DFT results

r²SCAN+rVV10 gives RbTlF<sub>2</sub> [Amm2] (1 + 1 superlattice) a mean separation ⟨d⟩ between rubidium and its 5 closest neighbors of 2.760 angstrom.